{"compound": "Bi2GeO5", "space_group": "Cm", "method": "r²SCAN shifted to the HSE06 gap", "refractive index at 589 nm (at 54° from c)": 2.06, "refractive index at 589 nm (at 12° from a)": 2.22, "refractive index at 589 nm (along b)": 2.24}